First-principles data

compound  space group  system  method  remark  work function [eV]  expt.
TaNiB<sub>2</sub>  -  (001)-oriented slab, thickness ~8 Å, Fe replacing the outermost Ni atoms  DFT-PBEsol  -  4.81  -
AuCuIn<sub>8</sub>(010) surface  No. 21  6.0 Å thick layer  DFT-PBEsol  -  4.05  -
AgO  P42/mmc  (101) surface, 11.1 Å film  DFT-PBEsol  -  5.51  -
Fe<sub>2</sub>CoNi<sub>2</sub>(110) surface  No. 107  3.5 Å thick layer  DFT-PBEsol  -  4.69  -
Mg2Zn  -  (001) film, about 14 Å thick, with In for the outermost Mg  DFT (LDA)  -  4.20  -
ZrNiGe<sub>2</sub>(100) surface  No. 31  7.9 Å thick layer  DFT-PBEsol  -  4.16  -
CoNiGeSi(010) surface  No. 26  17.5 Å thick layer  DFT (LDA)  -  4.64  -
PdAg<sub>3</sub>  -  (100)-oriented slab, thickness ~10 Å, Cd replacing the outermost Pd atoms  DFT-PBE  -  4.16  -
NbSeTe  P63mc  sheet, 2 layers  DFT-PBE  doubtful  5.23  -
orthorhombic platinum monosilicide(100) surface  No. 62  11.2 Å thick layer  rev-vdW-DF2  -  5.19  PtSi (Pnma): work function 4.97 eV
TaNb<sub>2</sub>P<sub>3</sub>(11-20) surface  No. 187  6.7 Å thick layer  DFT-PBE  -  4.11  -
Cu<sub>2</sub>NiSn(001) surface  No. 63  8.7 Å thick layer  DFT-PBE  -  4.55  -